Computed values

* reaction 5 TiCpCl3(g) + 31/2 Si2H6(g) → Ti5Si3(s) + 5 cyclo[CH(SiH3)CHCHCHCH](g) + 15/2 SiCl2(g) + 8 H2(g) + 31/2 SiH4(g): RPBE//rev-vdW-DF2 (remark: this method missed its lab check, putting depositions too far uphill) reaction energy (electronic) 14.38 eV, ΔrG at 200 °C, pi = 1 bar for every gas 4.56 eV, ΔrG at 300 °C, pi = 1 bar for every gas 2.74 eV, ΔrG at 400 °C, pi = 1 bar for every gas 0.96 eV
* amorphous gallium zinc oxide with an atomic Ga:Zn ratio of 1:1, O atom (neighbours Ga at 1.88 Å (which has 4 O), Zn at 1.97 Å (4 O), Ga at 2.00 Å (6 O)), melt-quench model no. 7, without defects, 1 eV smearing, energy calibration from the experimental ZnO peak position: r²SCAN with half a core hole (remark: not checked against measurements; a learned potential made the glass) O K-edge absorption cross section at the 1st of 2 peaks 1.43 Mb, O K-edge absorption cross section at the 2nd of 2 peaks 0.86 Mb
* germanium dangling bond with two Ge neighbors and one O neighbor, near the interface between Ge(001) and Al2O3, 0.9 Å into the Ge from interface 1, the upper (001) face of Ge against Al2O3, total charge 0, reaction: Ge• + HF → Ge-F + H: LC-ωPBE (remark: one path at one site in one model; the released atom ends up bonded, not free; not checked against measurements) apparent reaction barrier measured from the isolated neutral dangling bond and gaseous HF 0.70 eV
* the product complex of the gas-phase protolysis HfH2F2 + H2 → HfH3F + HF, singlet: ωB97M-V//ωB97X-D3(BJ) (remark: not checked against measurements) relative enthalpy ΔH at 298 K (isolated reactants taken as zero) 200.3 kJ/mol
* interstitial H near the interface of amorphous HfO2 on monolayer WS2, 4.3 Å into the amorphous HfO2 from interface 1, bonded to 1 Hf + 1 O at charge +1, bonded to 2 Hf at charge -1: HISS (remark: one site in one model; one charge is only metastable; the same calculation in HSE06 missed its lab check) E(+1/0) − Ev, 1L-WS2 4.62 eV
* amorphous gallium zinc oxide with an atomic Ga:Zn ratio of 1:5, Zn atom (bonded to 5 O at 1.85 to 2.32 Å), sample 3, generated by quenching, no defect introduced: r²SCAN with semicore states (remark: such values missed their lab check; a learned potential made the glass) ⁶⁷Zn quadrupole coupling constant (C_Q) -34.3 MHz
* beta-trisilicon tetranitride, defect pair of interstitial hydrogen and a vacant silicon site, spin-polarized, total moment 1 μB at charge state -2 and 0 μB at charge state -3: HSE06 hybrid DFT (remark: one charge is never the lowest (negative U)) transition level ε(-2/-3) measured from the VBM 2.31 eV, transition level ε(-2/-3) measured down from the CBM 3.46 eV
* CH3CH(CH3)OH(ads) → CH3CH(CH3)O(ads) + H(ads) on C54-TiSi2(131) (Si/Ti termination, a < b < c): harmonic transition-state theory on r²SCAN+rVV10//rev-vdW-DF2 (remark: the same calculation in rev-vdW-DF2 missed its lab check on barriers) log10 k_fwd (s⁻¹) at 200 °C 8.7, log10 k_fwd (s⁻¹) at 300 °C 9.4, log10 k_fwd (s⁻¹) at 400 °C 9.9, log10 kb (s⁻¹ per site, unit coverages) at 300 °C 3.0, log10 of the reactive sticking probability at 300 °C 0.0
* aqueous species Fe(C4H5NO4)(H2O)3⁺, distorted octahedral, sextet, ligand bound by 1 amine N and 2 carboxyl O; ligand, in any protonation state: iminodiacetate: ωB97M-V/SMD//B3LYP-D4 with no outer waters Wiberg bond order of the Fe–O(carboxyl) bond 0.38, WBI(Fe–N_amine) 0.27, lowest Fe–H2O bond order (Wiberg) 0.20, largest Fe–O(water) Wiberg bond index 0.22
* missing Si atom near the SiO2/4H-SiC(11-20) interface, 4H-SiC region, 3.8 Å from interface no. 1, 4 C in the site's first coordination shell: HSE06 hybrid DFT (remark: one site in one model; a metastable level; the defect moves or rebonds away from this site; this method missed its lab check) thermodynamic charge-state transition energy (+1/-1) measured from the valence band top of 4H-SiC 2.10 eV
* interstitial O2 in amorphous In-Ga-O (In:Ga = 3:1), at a site beside a void where it rests at charge 0 as a triplet O2 molecule, with O–In bonds of 2.36 Å and 2.50 Å: r2SCAN meta-GGA (remark: a learned potential made the glass; not checked against measurements, and a related check on crystals missed; one site in one model; includes a lasting rearrangement of the glass) transition level ε(-1/-2) measured down from the CBM 0.23 eV
* gas-phase dissociative ionization e⁻ + Sb(SiMe3)Cl2 → Sb(SiMe3)Cl + Cl⁺ + 2 e⁻: PBE0-D3(BJ)//ωB97X-D3(BJ) (remark: not checked against measurements) thermodynamic energy threshold E_thr at 0 K 16.33 eV
* monoclinic HfO2(001) after fluorination, with 7.6 F atoms/nm² in bridge sites, surface Hf atom (bonded to 4 O and 2 F, and to C of the adsorbate; 1.0 Å below the adsorbate-free surface's top heavy atom) beside intact adsorbed Ru(EtCp)2, surface coverage 0.95 nm⁻²: HSE06 ΔSCF on r²SCAN+rVV10 geometries (remark: its lab check passed, but had no case like this; one of several forms of this termination; the surface is metastable, as it has a lower form; its calibration, in a metal, may not carry over; less sure, as electrons probably drifted into a level that the hole pulls down; less sure for a transition metal in a compound) Hf 4f7/2 BE (vs. E_vac of the adsorbate-free surface, one-point calibration to experiment) 22.64 eV
* third transition state in the aqueous cleavage of the Si-Si bond of SiF3-SiH2PH2 (a cluster model of phosphorus-doped silicon) by OH⁻, 3 further explicit waters, etchant at 1 mol/L, associative path; at this point: 2 H transfers: B3LYP-D4/C-PCM Si–Si_LG distance (LG: leaving group) 4.267 angstrom, magnitude of the unstable-mode frequency 329 cm^-1
* added nickel atom in amorphous SiO2 with OH/Si = 1/6, electron chemical potential at midgap: DD-PBE0 on r²SCAN geometries (remark: not checked against measurements; the glass is a bond-switching model) most stable charge state 1 e
* wet-chemical scission of the organosilicate low-k model compound Si(CH3)2(OH)–OSi(OH)3 at its Si–O bond by two molecules of HF in aqueous medium, reactants plus 3 explicit H2O, preformed etchant complex conc. 1 M, associative mechanism: r²SCAN-D4/SMD//B3LYP-D4 (remark: this method missed its lab check) free energy of the pre-reaction complex with respect to the isolated reactants at 25 °C 3.9 kJ/mol, Gibbs free energy of the first transition state (Si-F bond formation) relative to the separated reactants at 25 °C 63.6 kJ/mol, Gibbs free energy of the intermediate (adduct) relative to the separated reactants at 25 °C 44.8 kJ/mol, G(TS2) − ΣG(isolated reactants) for Si–O bond breaking with 2 H transfers at 25 °C 55.9 kJ/mol, ΔG of the product complex vs. separated reactants (25 °C) 3.7 kJ/mol
* ordered Hf0.5Zr0.5O2 (Pc), defect pair of tantalum substituting for hafnium and aluminum substituting for zirconium, polar orthorhombic phase, Hf and Zr in alternate (001) planes, charge -1, spin 1/2, about C1 symmetry, nucleus: Zr with 7 O at 2.05 to 2.31 Å, 3.43 Å from the atom with the most spin: PBEsol on HSE06 geometries (remark: hardly checked against measurements for such a metal; the isotropic part lacks core polarization) b(⁹¹Zr) (axial hf coupling, A∥ = a + 2b) 0.40 MHz
* hydroxylated MgO(111) at a bridging-OH coverage of 13.1 per nm², gain peak (mostly the antisymmetric N-C stretch of CH3 bonded to N) in the infrared difference spectrum (after less before, reacting groups only, field normal to the surface, 20 cm-1 line width) of the step O-H* + Hf(NMe2)4 → O-Hf(NMe2)3* + HNMe2, A_cell = 0.9 nm²: r²SCAN+rVV10 (remark: not checked against measurements; the product may have lower forms) IR intensity increase ΔI per cell, as one line of the same peak height 11 km/mol
* Nb2N (niobium subnitride) (P-31m), indium substituting for niobium: r2SCAN meta-GGA (remark: not checked against measurements) heat of solution of indium (references: bulk In and bulk Nb) 2.87 eV
* indium substituting for silicon near the interface of amorphous SiO2 on amorphous InGaZnO4, at a depth of 1.4 Å in amorphous SiO2 from interface 1, 4-fold coordinated by O: HSE06 hybrid DFT (remark: one site in one model; this method missed its lab check) isotropic O-17 hyperfine coupling constant of the atom with the largest spin density, charge state 0 -87.8 MHz
* protolytic elimination of HCl from Ni(NH2)Cl + NH3 to form Ni(NH2)2 in the gas phase: collision-limit rate theory on PBE0-D3(BJ)//ωB97X-D3(BJ) (remark: the same calculation in ωB97M-V missed its lab check on rates; no saddle was found, and the real rate may be far lower) log10 of an upper bound on the high-pressure-limit rate coefficient in cm³ molecule⁻¹ s⁻¹ at 100 °C -24.5, log10 of an upper bound on the high-pressure-limit rate coefficient in cm³ molecule⁻¹ s⁻¹ at 200 °C -21.3, log10 of an upper bound on the high-pressure-limit rate coefficient in cm³ molecule⁻¹ s⁻¹ at 300 °C -19.2, log10 of an upper bound on the high-pressure-limit rate coefficient in cm³ molecule⁻¹ s⁻¹ at 400 °C -17.7
* a-In–Ga–Zn–O with cation ratio In:Ga:Zn = 3:1:1, O atom (neighbours Zn at 1.90 Å (which has 4 O), Zn at 1.91 Å (5 O), In at 2.01 Å (4 O); 1.8 Å from the defect) at an O vacancy with one H 4.0 Å away (charge -1; as H on metal; the missing O was bonded to 2 In and 2 Zn; the metals nearest to the vacant site are Ga at 1.6 Å, In at 1.6 Å, Zn at 2.1 Å, Ga at 3.2 Å and Zn at 3.4 Å): r²SCAN ΔSCF (remark: not checked against measurements; a learned potential made the glass; it may ionize in a larger cell; metals trap two of the electrons, and in HSE06 such forms are almost never as stable as charge +1; without the cell's charged background, about 0.2 eV higher per unit of positive charge) O 1s binding energy relative to the average for oxygen in the defect-free film -1.32 eV
* GeSe2 in non-crystalline form, one CO molecule: r²SCAN on r²SCAN+rVV10 geometries (remark: not checked against measurements; a learned potential made the glass; in some cells a lower path may be missing, or one of the path's saddles is unconfirmed, so the barrier may be too low, or what the saddle joins is unconfirmed, or the top is approximate, as no saddle converged) 5-cell median of the bottleneck energy on the easiest permeation path through the glass, relative to the permeant in vacuum 0.74 eV
* rhombohedral perovskite lanthanum aluminium oxide, defect pair of interstitial hydrogen and magnesium substituting for aluminum, charge 0, atom: O with 1 Al at 1.84 Å, 1 Mg at 2.00 Å and 4 La at 2.54 to 2.87 Å, 2.0 Å from the defect: PBEsol ΔSCF on r²SCAN geometries (remark: such values missed their lab check) O 1s core-level shift (CLS) referenced to the ideal bulk crystal -0.39 eV
* product complex of the gas-phase reaction Hf(CH3O)(MeCp)2(CH3) + SiH(NH2)3 → HfH(CH3O)(MeCp)(CH3) + Si(NH2)3(cyclo[C(CH3)CHCHCHCH]), singlet; second reactant: a molecular model of a hydride on nitride; surface modeled: silicon nitride: PW6B95-D3(BJ)//ωB97X-D3(BJ) (remark: not checked against measurements) relative enthalpy ΔH at 298 K (isolated reactants taken as zero) 83.4 kJ/mol
* Ta2C (ditantalum carbide) (P-3m1), germanium substituting for carbon: r2SCAN meta-GGA (remark: not checked against measurements) Ge impurity formation energy, referenced to bulk Ge and diamond 5.13 eV
* the reaction Co(CH2CHCH2)(CO)3* + O* → Co(CH2CHCH2)(CO)2* + CO2* on Co(0001): RPBE//rev-vdW-DF2 (remark: a ligand is bound by another atom than usual; the saddle is only one stage's, and another may be higher; DFT didn't follow the whole path) activation barrier with respect to the separately adsorbed reactants 1.43 eV
* α-cristobalite SiO2(101) with 4.9 single silanols per nm², reaction O-SiH2I* + OH → O-SiHI* + H2O (hydrogen abstraction by a radical; following O-H* + SiH2I2 → O-SiH2I* + HI; the grafted Si is bonded to one O of the surface), 1.63 nm² cell: HSE06-D3(BJ)//r²SCAN+rVV10 with a CCSD(T) cluster correction (remark: not checked against measurements; no other adsorption site was searched) E_ads before reaction (negative = bound) -0.33 eV
* CH3CH2O* on dmbd-precovered Ru(0001) (1.3 dmbd/nm²), 1.59 nm² cell, dmbd: 2,3-dimethylbutadiene: rev-vdW-DF2 d(O_ads–Ru_surf), shortest 2.17 angstrom, maximum C-H bond length within the adsorbate 1.11 angstrom, internal C-C bond length of the adsorbate 1.51 angstrom, C–O bond length in the adsorbate 1.44 angstrom
* polar orthorhombic (Pca21) Hf0.5Zr0.5O2 with Ca on 3.12% of the cation sites and W on 3.12% of the cation sites, zero external stress, one Hf15Zr15CaWO64 SQS supercell, one domain, index 1 for the long axis and 3 for the polar axis, pointing along P relative to fluorite: DFT (PBEsol) (remark: not checked against measurements) piezoelectric tensor element e33 -1.49 C m⁻², piezoelectric tensor element e31 -1.90 C m⁻², piezoelectric tensor element e32 -1.62 C m⁻², piezoelectric tensor element e15 -0.28 C m⁻², piezoelectric tensor element e24 0.71 C m⁻²
* thermal ALD of Ni on Ni(111) from Ni(dmap)2, then AlH3(N(CH3)3), doses: 10 Pa for 2 s then 100 Pa for 10 s, with 5 s purges, dmap: 1-dimethylamino-2-propoxide: a mean-field microkinetic model on optB88-vdW//rev-vdW-DF2 (worse than guessing on published processes) (remark: this model missed its lab check; the model has no sink for the precursor's carbon, so any that stays limits growth; the cycles deposit an excess of the co-reactant's metal, with solid Al2O3 favoured; the co-reactant alone keeps depositing its own metal; not yet steady) net Ni GPC at 100 °C 0.037 atoms/nm²
* single-layer WSe2, one impact of a neutral 35 eV Ar atom, incident along the normal, aimed at a point 0.1 Å from the middle of the widest gap between the top atoms, trajectory axis 1.81 Å from a surface-top Se and 1.94 Å from another surface-top Se, slab temperature 0 K: r²SCAN molecular dynamics (remark: not checked against measurements; one trajectory, not a mean) number of substrate bonds left broken 0.00